DFT results

LiY₃SiSe₆S (P2₁) | r²SCAN+rVV10 | calculated band-gap energy 2.41 eV
KLi₂TaS₄ (I4̄2m) | HSE06 | calculated band-gap energy 3.49 eV
BaBr₂F (C2/m) | an optimally tuned hybrid with spin-orbit coupling | calculated band-gap energy 4.71 eV
Ba₃PbS₄ (Pm3̄m) | r²SCAN+rVV10 | calculated band-gap energy 1.99 eV
MnRuAl₂ (P4/mmm) | r2SCAN | calculated band-gap energy 0.00 eV
MgIr2Ge (Fm-3m) | r2SCAN | calculated band-gap energy 0.00 eV
trigonal Tl₂MoO₄ | G0W0 with spin-orbit coupling | calculated band-gap energy 4.76 eV
Ac2Hf3O9 (Imm2) | r2SCAN | calculated band-gap energy 4.18 eV